Calculated properties

crystal  space group  system  method  remark  result
LiCuO  I4/mmm  O vacancy (V_{O}), in the growth that favours it most  r2SCAN with HSE06 band edges  -  defect formation energy ΔHD,q (q = 0, EF = EV) 2.56 eV; defect formation energy ΔHD,q (q = -1, EF = EV) 5.23 eV
Sr3(BO3)P  P6_3/mmc  neutral O vacancy (V_{O}), O-rich  r²SCAN  -  unrelaxed formation energy E_f 6.67 eV; change in net magnetisation 0.0 μ_B
Lu2SiO5  P21/c  interstitial Si, in the growth that favours it most  r2SCAN with HSE06 band edges  -  defect formation energy ΔHD,q (q = +4, EF = EV) -8.76 eV; defect formation energy ΔHD,q (q = +3, EF = EV) -5.08 eV; defect formation energy ΔHD,q (q = +2, EF = EV) -2.84 eV; defect formation energy ΔHD,q (q = +1, EF = EV) 1.35 eV; defect formation energy ΔHD,q (q = 0, EF = EV) 5.72 eV; defect formation energy ΔHD,q (q = -1, EF = EV) 10.57 eV
Gd2Si2O7  P-1  (001) surface, ending in O over 2 O, from the bulk band edges  r²SCAN  -  IP 7.54 eV
GeSe2  Fdd2  (010) surface, ending in half a plane of Se over Se and Ge, from the bulk band edges  HSE  -  IP 6.41 eV
orthorhombic CsCaI3  Pnma  (001) surface, terminated by 2 I over I, from the bulk band edges  HSE  -  IP 7.24 eV
ordered Hf0.5Zr0.5O2  Pc  Sc-H pair (Sc_{Hf}–H_{i}), an ordered alloy  HSE  -  binding energy ((Sc_{Hf}-H_{i})^+1 from Sc_{Hf}^0 + H_{i}^+1, energy cost of separating the pair) 0.22 eV; binding energy ((Sc_{Hf}-H_{i})^0 from Sc_{Hf}^-1 + H_{i}^+1, energy cost of separating the pair) 0.40 eV; binding energy ((Sc_{Hf}-H_{i})^-2 from Sc_{Hf}^-1 + H_{i}^-1, energy cost of separating the pair) -0.01 eV
Cs3LiTi7O16  P1  interstitial O  DD-RSH-CAM  -  transition level ε(+2/+1) measured from the VBM 1.60 eV; transition level ε(+2/+1) measured down from the CBM 4.67 eV; transition level ε(+1/0) measured from the VBM 2.71 eV; transition level ε(+1/0) measured down from the CBM 3.56 eV; transition level ε(0/-2) measured from the VBM 3.63 eV; transition level ε(0/-2) measured down from the CBM 2.64 eV
chalcopyrite AgAlS2  -  S vacancy (V_{S}), in the growth that favours it most  r2SCAN with HSE06 band edges  -  energy of defect formation with the Fermi level at the gap centre 2.05 eV
Y2ScN3  P-3m1  native Sc interstitial (Sc_{i})  r2SCAN with HSE06 band edges  further charges may be stable  transition level ε(+3/+2) measured from the VBM 0.98 eV; transition level ε(+3/+2) measured down from the CBM 0.01 eV; transition level ε(+2/+1) measured from the VBM 0.99 eV; transition level ε(+2/+1) measured down from the CBM 0.00 eV; transition level ε(+1/0) measured from the VBM 0.99 eV; transition level ε(+1/0) measured down from the CBM 0.00 eV
Er3CoSi3  C2/m  (010) surface, terminated by Er3CoSi3 over Er3CoSi3  r²SCAN  -  electron work function 3.76 eV
TmAgSi  P-62m  (10-10) surface, terminated by TmAgSi over Ag  r²SCAN  -  electron work function 3.60 eV
NaHf2(AsO4)3  R-3c  Hf antisite on the Na site (Hf_{Na})  r2SCAN with HSE06 band edges  -  transition level ε(+3/+1) measured from the VBM 2.65 eV; transition level ε(+3/+1) measured down from the CBM 3.55 eV; transition level ε(+1/-1) measured from the VBM 3.73 eV; transition level ε(+1/-1) measured down from the CBM 2.46 eV
CrB-type SrSi  -  (001) surface, terminated by SrSi over SrSi  r²SCAN  -  electron work function 2.70 eV
RuGa3  P4_2/mnm  (111) surface, terminated by Ga over 2 Ga, from the bulk band edges  r²SCAN  -  IP 4.69 eV
AsP  C2/m  C-on-P substitution (C_{P}), in the growth that favours it most  r2SCAN+rVV10 with HSE06 band edges  further charges may be stable  defect formation energy ΔHD,q (q = +1, EF = EV) 2.11 eV; defect formation energy ΔHD,q (q = -1, EF = EV) 2.52 eV
L21 Ru2CrGe  -  (111) surface, terminated by a half layer of Ru over Ge  r²SCAN  -  electron work function 4.38 eV
Co2V2O5(SeO3)2  P2_1/m  (001) surface, terminated by 2 O over Se, from the bulk band edges  HSE  -  CBM depth below vacuum 3.73 eV
pyrochlore Y2Ge2O7  -  Zr-on-Y substitution (Zr_{Y}), in the growth that favours it most  r2SCAN with HSE06 band edges  further charges may be stable  energy of defect formation with the Fermi level at the gap centre -0.17 eV
D022 Mn3Ge  -  (112) surface, terminated by Mn3Ge over Mn3Ge  r²SCAN  -  electron work function 4.40 eV
HfO2  Pca2_1  Al-Ti pair (Al_{Hf}–Ti_{Hf})  HSE  Al_Hf–Ti_Hf(-6) may not be converged  metastable transition level ε(-5/-6) measured from the VBM 5.96 eV; metastable transition level ε(-5/-6) measured down from the CBM 0.13 eV
ullmannite-type IrSbSe  -  S-on-Se substitution (S_{Se}), in the growth that favours it most  r2SCAN with HSE06 band edges  -  energy of defect formation with the Fermi level at the gap centre 0.10 eV
Ca2Sr2IrO6  R-3c  random solid solution  r²SCAN  -  mean atomic volume 13.8 Å³/atom
ZnBr2  I4_1/acd  Li-on-Zn substitution (Li_{Zn}), in the growth that favours it most  r2SCAN+rVV10 with HSE06 band edges  further charges may be stable  energy of defect formation with the Fermi level at the gap centre 0.82 eV
SrYPd4In2  P-6m2  (0001) surface, terminated by Pd over In and, on the other side, terminated by Sr over Pd  r²SCAN  -  mean surface excess energy per unit area 0.80 J m-2; tensile surface stress averaged over both faces and all in-plane directions 0.5 N/m
Hf2TiS6  C2/m  F on S's site, site 4i at 0.37 0 0.98, in the growth that favours it most  r2SCAN+rVV10 with HSE06 band edges  further charges may be stable  energy of defect formation with the Fermi level at the gap centre 0.48 eV
CaPt5  P6/mmm  (10-11) surface, terminated by a half layer of Pt over Pt and Pt  r²SCAN  -  electron work function 5.07 eV
Zr2FePdBi2  I-42d  (101) surface, terminated by a half layer of ZrBi over Pd  r²SCAN  -  outward shift δz of outer Zr atoms with respect to mid-slab -0.34 angstrom; outward shift δz of outer Bi atoms with respect to mid-slab 0.03 angstrom
ZnBeSe2  Pna21  (110) surface, ending in BeSe over BeSe, from the bulk band edges  r²SCAN  -  CBM depth below vacuum 2.92 eV
Ba0.5Sr0.5Cu2O2  I41/amd  random alloy  HSE  -  theoretical electronic band gap Eg with SOC included 2.80 eV
chalcopyrite CuGaS2  -  Si-on-Ga substitution (Si_{Ga}), in the growth that favours it most  r2SCAN with HSE06 band edges  further charges may be stable  energy of defect formation with the Fermi level at the gap centre 0.62 eV
Si5O(PO4)6  R-3  As-on-Si substitution (As_{Si}), site 6c at 0 0 0.18  r2SCAN with HSE06 band edges  -  transition level ε(0/-1) measured from the VBM 4.11 eV; transition level ε(0/-1) measured down from the CBM 3.74 eV